Crystal, Symmetry, Method, Result
Sn₄S₂SeTe, C2/m, PET-OMat-S (machine-learned potential), lowest optical phonon at the zone centre (negative if imaginary) -48.15 cm⁻¹
InTiGa2, P4/mmm, AM05, volume 17.0 Å³/atom
Hf₃TiIn, Imm2, optB88-vdW, calculated band gap 0.00 eV
Pt₄S₃Se₂Te₃, P3m1, rVV10, volume 23.1 Å³/atom